Computed values

According to PET-OMAD-S (machine-learned potential), a lead dopant on an indium site in BiInAuNi3 in P3m1 (on 1 of 6 sublattice sites) has a substitution energy of 0.9 eV. According to r2SCAN+rVV10, a lanthanum dopant on a barium site in NiBa3O4 in R-3c (on 1 of 12 sublattice sites) has a substitution energy of -1.7 eV. According to r2SCAN+SOC, an aluminum dopant on a tin site in NiAs-type CuSn in P63/mmc (on 1 of 16 sublattice sites) has a substitution energy of -0.1 eV. At the LDA level, a thallium dopant on an aluminum site (5-fold site) in Al2Zn2Ca in Cmme (on 1 of 12 sublattice sites) (remark: doubtful: it includes the strain energy of another functional's geometry) shows a substitution energy of 0.3 eV. According to r2SCAN, a gallium dopant on a lithium site in ferroelectric lithium tantalate in R3c (on 1 of 8 sublattice sites) has a substitution energy of 4.8 eV. At the OFR2 level, an arsenic dopant on a nitrogen site (next to 3 Ca and 3 Zr) in TaZr3Ca4N8 in R-3m (on 1 of 16 sublattice sites) (remark: doubtful: it includes the strain energy of another functional's geometry) shows a substitution energy of 4.0 eV. At the r2SCAN level, a copper dopant on a cobalt site (8-fold site) in Co5Si3 in P63/mcm (on 1 of 20 sublattice sites) (remark: doubtful: the cells may be in different spin or electronic states, so their differences needn't come from the stated change) shows a substitution energy of 0.7 eV. According to HSE06, a cadmium dopant on a silver site in Ag2Mg13 in P-1 (on 1 of 6 sublattice sites) (remark: doubtful: the k-mesh, or the interpolation on it, may be too coarse) has a substitution energy of 0.3 eV. At the PBEsol level, Tc substituting for Re in Ba2CaReO6 in I4/m (1 in 4) (remark: doubtful) shows a substitution energy of 0.8 eV. At the r2SCAN+D3(BJ) level, a phosphorus dopant on a sulfur site (site 2 of 8) in VMo2TiS8 in P3m1 (on 1 of 24 sublattice sites) shows a substitution energy of 2.2 eV. According to BLYP+D3, Li substituting for K in RbKHgTe in F-43m (1 in 8) has a substitution energy of 0.7 eV. According to HSE06, a calcium dopant on a strontium site in AgSrSi in P63/mmc (on 1 of 8 sublattice sites) has a substitution energy of 0.1 eV. At the r2SCAN level, a lead dopant on a tantalum site in NbTa2B6 in P-31m (on 1 of 6 sublattice sites) shows a substitution energy of 8.1 eV. At the r2SCAN+rVV10 level, I substituting for Se (3-fold site) in GeSb2SeTe3 in Pm (1 in 4) (remark: doubtful) shows a substitution energy of 0.1 eV. According to AM05, Ru substituting for Al in Al6Ge5 in R-3c (1 in 24) (remark: doubtful: it includes the strain energy of another functional's geometry) has a substitution energy of 0.7 eV. At the HSE06 level, an iron dopant on a vanadium site in tavorite VPO4F (on 1 of 4 sublattice sites) (remark: doubtful: it includes the strain energy of another functional's geometry) shows a substitution energy of 4.4 eV. According to r2SCAN, a chlorine dopant on a selenium site (site 1 of 2) in HgCd2SeTe2 in P3m1 (on 1 of 6 sublattice sites) has a substitution energy of 0.3 eV. At the rVV10 level, a fluorine dopant on a sulfur site (next to 1 Mo and 2 Nb) in ReMo2NbS8 in Pmm2 (on 1 of 16 sublattice sites) shows a substitution energy of -2.0 eV. At the PBEsol level, an aluminum dopant on a tin site (site 1 of 4) in SnSiGe2 in P3m1 (on 1 of 12 sublattice sites) shows a substitution energy of -0.2 eV. At the LDA level, a zinc dopant on an indium site (site 2 of 5) in Al2In5P7 in P1 (on 1 of 10 sublattice sites) (remark: doubtful: it includes the strain energy of another functional's geometry) shows a substitution energy of 0.6 eV. At the optB86b-vdW level, a cadmium dopant on an indium site (site 1 of 2) in Al4In2N5As in P3m1 (on 1 of 6 sublattice sites) (remark: doubtful: it includes the strain energy of another functional's geometry) shows a substitution energy of 0.4 eV. According to LDA, a bismuth dopant on a tellurium site (next to 1 V and 2 Zr) in VZr3Te8 in R-3m (on 1 of 16 sublattice sites) (remark: doubtful: it includes the strain energy of another functional's geometry) has a substitution energy of 1.3 eV. According to optPBE-vdW, a carbon dopant on a beryllium site in B3 beryllium sulphide (on 1 of 27 sublattice sites) has a substitution energy of 7.0 eV. According to PBEsol, an arsenic dopant on a germanium site (9-fold site) in Co2NiGe2 in Pmma (on 1 of 12 sublattice sites) has a substitution energy of 0.2 eV.